Compound  Symmetry  Case  Theory  Remark  Result
orthorhombic Cs$_{2}$Au$_{4}$Cd$_{5}$  Fmmm  -  r2SCAN  -  density 8.31 g/cm³; energy above competing phases 34 meV/atom; cohesive energy 2.09 eV/atom; states at Fermi level 0.25 per eV per atom
Bi2TiO5  Cmc21  -  HSE06  -  lattice thermal conductivity in its best direction at 300 K by the Boltzmann equation in HSE06 1.88 W/(m K)
tetragonal La$_{2}$Ni$_{4}$ZnSi$_{3}$  P4mm  -  r2SCAN  the magnetic order is undecided  largest atomic moment 0.37 μB; magnetisation 0.06 T; size of the spin polarisation at Fermi level 14 %; lead of parallel spins over the best other order 0.0 meV per magnetic atom
ScTiNi2Sn2  R3m  (01-12) surface, no spin  r2SCAN  -  surface energy 1.63 J/m²